formula & system & method & remark & mixing energy relative to isostructural Sn$_2$NBr and Ge$_2$NBr sheets [meV/atom] \\
\hline
ordered Sn$_{0.5}$Ge$_{1.5}$NBr & isolated sheet & SevenNet-0 (machine-learned potential) & doubtful: it relaxed to a cell whose proportions differ from the given one's by over 8% & 19.45 \\